Simulation summary

Crystal	Symmetry	System	Theory	Remark	Formation energy E_f [eV]
PbReF6	R-3, #148	neutral F_i, 32-atom cell, μ_i = μ_i(pure element)	r2SCAN+rVV10	-	-2.61
MgAuSb	I-4m2	neutral Au vacancy, under -2% of biaxial strain in the (001) plane, 24-atom cell, from the pure elements	HSE06	doubtful: it includes the strain energy of another functional's geometry	0.63
Ti12AgIn3	P4/mmm, #123	neutral Ag_In (site 2 of 2), 32-atom cell, μ_i = μ_i(pure element)	r2SCAN	-	1.10
Rh	Fm-3m	neutral N interstitial, 27-atom cell, from the pure elements	PBEsol	-	1.56
ZnGa3Al12	P4/mmm, #123	neutral Va_Al (site 4 of 5), 32-atom cell, μ_i = μ_i(pure element)	PBEsol	doubtful	0.34
Ti2In2N	R-3m	neutral In-on-Ti antisite, 35-atom cell, from the pure elements	LDA	doubtful: it includes the strain energy of another functional's geometry	3.26
Ti4Al5	I4/mmm	neutral He interstitial, 27-atom cell, Al-rich	r2SCAN	-	2.42
TiTe2	R-3m	neutral Ti vacancy, 36-atom cell, Ti-rich	r2SCAN+D3(BJ)	-	4.04
CdHg6Te7	Cm	neutral Te vacancy (site 7 of 7), 42-atom cell, from the pure elements	HSE06	doubtful: it includes the strain energy of another functional's geometry	1.63
In6AsSb5	C2	neutral Sb vacancy (site 3 of 5), 36-atom cell, from the pure elements	PET-MAD-S 1.6 (machine-learned potential)	-	2.43
Pb3CdSn2Te6	Pm, #6	neutral Va_Sn (site 1 of 2), 24-atom cell, μ_i = μ_i(pure element)	r2SCAN	-	0.86
Ba2CaBiO6	R-3, #148	neutral Va_O, 30-atom cell, μ_i = μ_i(pure element)	MACE-MPA-0 (machine-learned potential)	-	0.02